Task: estimate the HSE06 hybrid DFT result for Pb₃S₄Sn [Amm2] (biaxial ε∥ = -0.8%, (001) plane).
Answer: theoretical energy gap 1.1 eV

Q: What does HSE06 hybrid DFT give for GaLa₂Ni₂ [Immm]?
A: The theoretical energy gap is 0.0 eV.

Q: What does r2SCAN0 give for Ag₂AsPSr₂ [P6̄m2] (under an applied pressure of 1 GPa)?
A: The theoretical energy gap is 1.6 eV.

Task: estimate the HSE06 hybrid DFT result for Cl₅F₃Pd₂ [Cm] (biaxial ε∥ = -2.4%, (001) plane).
Answer: theoretical energy gap 1.2 eV

Q: What does AK13 give for AsGa₂In₂P₃ [Cmm2] (same cell size and shape as In₂Ga₂P₃Sb)?
A: The theoretical energy gap is 1.2 eV.

Q: What does HSE06 hybrid DFT give for NbW4Mo [C2/m] (-1.5% uniaxial strain along [010])?
A: The theoretical energy gap is 0.0 eV.

Q: What does HSE06 hybrid DFT give for Cd₃Se₃TeZn [Pm]?
A: The theoretical energy gap is 1.5 eV.

Q: What does HSE06 hybrid DFT give for Ba3La3AlGa2Si3 [C2] (on the lattice of Ca3La3AlGa2Si3)?
A: The theoretical energy gap is 0.0 eV.

Task: estimate the SOGGA result for Co₃Ga [I4/mmm].
Answer: theoretical energy gap 0.0 eV

Q: What does HSE06 hybrid DFT give for Ag₂Al₃AuZr₃ [P6̄2m]?
A: The theoretical energy gap is 0.0 eV.

Q: What does GGA-PBEsol give for CCs₄N₄Si [C2/m]?
A: The theoretical energy gap is 1.2 eV.

Task: estimate the r2SCAN+rVV10 result for Si₆WZr₂ [C222].
Answer: theoretical energy gap 0.0 eV

Task: estimate the GFN1-xTB (tight binding) result for AlB₄N₅ [I4̄].
Answer: theoretical energy gap 4.8 eV

Q: What does r2SCAN+SOC give for Ba₂Lu₂O₅ [P4/mmm]?
A: The theoretical energy gap is 2.2 eV.

Task: estimate the vdW-DF-C09 result for SrCu2 [I41/amd].
Answer: theoretical energy gap 0.0 eV

Q: What does HSE06 hybrid DFT give for Au₂Ta [P6₃/mmc] (same cell size and shape as TaRh₂)?
A: The theoretical energy gap is 0.0 eV.

Task: estimate the GGA-PBEsol result for Br₂F₂KRb [Cmcm] (biaxial ε∥ = +1.5%, (100) plane).
Answer: theoretical energy gap 2.0 eV

Task: estimate the HSE03 result for Al₄PdSi [R3̄m].
Answer: theoretical energy gap 0.0 eV

Q: What does DFT-LDA give for Ir₄SrY [F4̄3m]?
A: The theoretical energy gap is 0.0 eV.

Task: estimate the HISS+SOC result for Ga₄NP₂Sb [R3m].
Answer: theoretical energy gap 0.0 eV

Q: What does r2SCAN meta-GGA give for HfZrPt2Ga4 [Amm2]?
A: The theoretical energy gap is 0.0 eV.

Task: estimate the HSE06 hybrid DFT result for GeO₄Sn₃ [Amm2].
Answer: theoretical energy gap 0.6 eV

Q: What does revTPSS give for TaWSi2C4 [P3m1]?
A: The theoretical energy gap is 0.0 eV.

Task: estimate the DD-PBE0+SOC result for hafnium titanate [I4₁md] (+1.2% axial strain in the [001] direction).
Answer: theoretical energy gap 4.1 eV
When HfTiO4 (orthorhombic, Pbcn) is measured, the optical gap is 3.42 eV (nanostructure, nanocrystalline sputtered film, allowed indirect transition, optical transmission).

Task: estimate the BLYP result for CdHg₄Se₅ [Imm2].
Answer: theoretical energy gap 0.0 eV

Q: What does HSE06 hybrid DFT give for AlCuTi₂ [Amm2] (same cell size and shape as Sc₂CuAl)?
A: The theoretical energy gap is 0.0 eV.

Q: What does HSE06 hybrid DFT give for LaAgZn2 [F-43m] (on the lattice of ScAgZn2)?
A: The theoretical energy gap is 0.0 eV.

Q: What does DSH give for BeSe₃Zn₂ [Imm2]?
A: The theoretical energy gap is 3.6 eV.

Task: estimate the DFT-LDA result for Ag₃Pt₂ [Immm].
Answer: theoretical energy gap 0.0 eV

Q: What does DD-PBE0 give for BrClF₄HfK₂ [Cm]?
A: The theoretical energy gap is 9.0 eV.

Task: estimate the SG4 result for Zr2Zn3Al [Pmm2].
Answer: theoretical energy gap 0.0 eV

Task: estimate the PBE0 result for V2S5 [P21/m].
Answer: theoretical energy gap 1.0 eV